Relaxed structures from a DFT study of the aqueous cleavage of the Ti-N bond of TiF3-NH2 (a cluster model of the oxidised surface of a nitride of Ti) by F⁻; 3 further explicit waters

They can include metastable forms and fragments. Learned potentials proposed many of the starting structures.

The reactants' complex (4 F, 8 H, 1 N, 3 O and 1 Ti atoms, charge -1, singlet), relaxed in B3LYP-D4 in a continuum of water:
17
pbc="F F F"
F -1.752 1.661 0.995
Ti -0.41 0.978 -0.116
F 1.339 0.323 -0.483
F -0.039 2.637 -0.894
N -0.454 -0.762 1.27
F -1.232 -1.797 -2.614
O -1.307 0.17 -1.317
O 1.344 -2.205 -1.584
O 0.907 1.846 1.779
H -0.035 -1.593 0.845
H 0.067 -0.567 2.128
H -1.406 -1.013 1.547
H 1.826 2.034 1.533
H 1.417 -1.317 -1.177
H 0.46 -2.188 -2.002
H -1.289 -0.892 -2.035
H 0.564 2.685 2.124
